| Formula | Space group | Case | Method | Result |
|---|---|---|---|---|
| monoclinic ScSe2 | No. 12 | H interstitial, Δμ at the growth limit of lowest defect ΔHf | r²SCAN with HSE06 band edges | formation energy at the VBM for charge state +1 0.90 eV; formation energy at the VBM for charge state 0 1.78 eV |
| trirutile MgSb2O6 | - | (100) facet, 3 O termination above MgSb2, from the bulk band edges | HSE06 | conduction band minimum below the vacuum level 6.32 eV |
| InVO4 | Cmcm | (110) surface, ending in O over V and 2 O, from the bulk band edges | r2SCAN | conduction band minimum below the vacuum level 6.82 eV |
| cubic GdPt4In | No. 216 | (110) facet, a half layer of Pt termination above GdPt2In | r2SCAN | electron work function 4.12 eV |